Calculated properties

| crystal | symmetry | theory | density of electronic states g(E) within roughly 0.4 eV on either side of the Fermi level [states/eV per atom] |
|---|---|---|---|
| AgInSe2 | R-3m | PBEsol | 0.365 |